DFT results

* AlH(CH3)2* on Al/Sc-terminated Al3Sc(111) precovered with 16.4 Al*/nm², lateral cell area: 1.16 nm²: rev-vdW-DF2 (remark: this method missed its lab check on clean surfaces; the surface itself rearranges; the layer rearranges into a lower form than its reference; an adsorbed state may be short-lived) chemisorption or physisorption energy (negative if bound) -1.55 eV, change in adsorption energy relative to the clean surface (positive = weaker binding) 0.08 eV
* NO adsorbed on α-quartz SiO2(0001) with 9.7 geminal silanols per nm², coverage 0.70 per nm², intact: rev-vdW-DF2//r²SCAN+rVV10 (remark: the same calculation in r2SCAN+rVV10 missed its lab check) E_slab+ads − E_slab − E_ads,free -0.13 eV
* SiI2 adsorbed on Si-terminated hexagonal MoSi2(10-11): r²SCAN+rVV10//rev-vdW-DF2 (remark: the same calculation in rev-vdW-DF2 missed its lab check; the surface itself rearranges) chemisorption or physisorption energy (negative if bound) -3.02 eV, formation energy E_f with respect to gaseous HI, SiH4 and H2 -2.84 eV
* C(CHCH3)CHCHCHCH ring adsorbed on Ni(111): r²SCAN+rVV10//rev-vdW-DF2 (remark: the same calculation in rev-vdW-DF2 missed its lab check) chemisorption or physisorption energy (negative if bound) -3.00 eV, E_f (vs. CH4(g), H2(g)) 6.34 eV